Ti5Si3 (P63/mcm), Mg on Ti's site, the lowest of the inequivalent sites / r²SCAN / magnetic moment of Mg 0 μB / relaxation volume 3.5 Å³ / shortest Mg-Si distance 2.59 Å / shortest Mg-Ti distance 3.14 Å